Simulation summary

LuRhIn [Pnma] / r²SCAN / 5d orbital population per Lu atom (occupied states) 2.0 / DOS-weighted average of E − E_F over occupied Lu 5d states -2.56 eV / 4f orbital population per Lu atom (occupied states) 14 / DOS-weighted average of E − E_F over occupied Lu 4f states -5.01 eV / 4d orbital population per Rh atom (occupied states) 8.5 / DOS-weighted average of E − E_F over occupied Rh 4d states -2.37 eV